MACE-MPA-0 (machine-learned potential) gives BaSrTi2O6 in R3m (remark: doubtful: the cell and its end members may not have kept one structure) a ΔE_mix vs. R3m BaTiO3 and R3m SrTiO3 of 7.962 meV atom⁻¹.